DFT results

| crystal | symmetry | method | result |
|---|---|---|---|
| triclinic thallium bismuth gold chloride Tl$_2$BiAuCl$_6$ | P1, triclinic | r²SCAN+rVV10 | mean net atomic charge of Tl from Bader analysis 0.76 e; mean net atomic charge of Bi from Bader analysis 1.72 e; mean net atomic charge of Au from Bader analysis 0.34 e; mean net atomic charge of Cl from Bader analysis -0.60 e |
| BaScSi | P4/nmm | r2SCAN | bare conduction-electron plasma energy E$_p$ 2.06 eV; lowest plasmon energy 10.58 eV; solar absorptance α$_s$ (opaque) 60 %; T$_{lum}$ (film thickness 10 nm) 30 %; hyperbolic spectral bandwidth Δ(ħω) 0.00 eV; ⟨ε$_2$^inter⟩ (800–2500 nm) 12 |
| monoclinic lithium promethium samarium selenide Li$_2$PmSmSe$_4$ | P2/m, monoclinic | r2SCAN | m$_e$* 0.45 m_0 |
| tetragonal Pd-Cu-Au compound PdCu$_2$Au | I4/mmm, tetragonal | r2SCAN | real relative permittivity (n² − k²) at 633 nm -10; imaginary part of the dielectric function at 633 nm 16 |